First-principles data

crystal  symmetry  system  theory  Hg off-site displacement Δr [Å]
wurtzite GaN  P63mc  Hg on Ga's site, charge -1  DFT (r2SCAN)  0.05